Calculated properties

Task: estimate the HSE06 (partly with r2SCAN force constants) + T-matrix and Boltzmann transport result for a Nb dopant on a C site (Nb$_{\mathrm{C}}$) in 4H-SiC (4H polytype, quasi-cubic (k) C site, charge +1, Nb relaxed off the site, no free-carrier scattering, 1e20 defects/cm³) (remark: the same calculation in r2SCAN missed its lab check on dopants that give free carriers; the defect's scattering is probably a little low; from a small supercell, whose images affect the defect strongly).
Answer: defect contribution to the mean phonon scattering rate at 2 THz 1.1 ns⁻¹, defect contribution to the mean phonon scattering rate at 3 THz 9.6 ns⁻¹, defect contribution to the mean phonon scattering rate at 4 THz 190 ns⁻¹, defect contribution to the mean phonon scattering rate at 6 THz 250 ns⁻¹, defect contribution to the mean phonon scattering rate at 8 THz 210 ns⁻¹ and defect contribution to the mean phonon scattering rate at 12 THz 220 ns⁻¹